[HISS] interstitial H in amorphous InGaZnO4 of low density (5.24 g/cm³) (remark: a learned potential made the glass; not checked against measurements; some of its traps are shallow in r2SCAN, and may ionise in a larger cell): standard deviation over sites of the energy as a hydroxyl beside two trapped electrons less that as a hydride (charge -1) = 0.48 eV
[transition-state theory on ωB97M-V//r2SCAN+rVV10] amorphous SiO2 surface bearing 4.1 OH groups per nm², reaction O-H* + AlMe3 → O-AlMe2* + CH4 (AlMe3 = trimethylaluminium) at a full inhibitor layer of (dimethylamino)trimethylsilane (bound by SiMe3(NMe2) + H* → SiC3H9* + C2H7N; 2.8 per nm²), less one molecule per cell,, surface cell area 1.45 nm², p = 10 Pa (remark: not checked against measurements; one patch of a glass that a learned potential made; the slab has a lower form; with estimated vibrations): log10 of the net rate per site in s⁻¹, ignoring competing reactions (150 °C) = 1.1, log10 of the net rate per site in s⁻¹, ignoring competing reactions (250 °C) = 0.5, log10 of the net rate per site in s⁻¹, ignoring competing reactions (350 °C) = 0.1